Q: What does HSE06+D3 give for C9H4ClN3S2 in P21/c?
A: The average Cl-site bond length (first coordination sphere) is 1.704 angstrom.

Task: estimate the SOGGA result for Zr2AgAuCd4 in Amm2.
Answer: DOS near EF (about ±0.2 eV) 0.521 states/eV per atom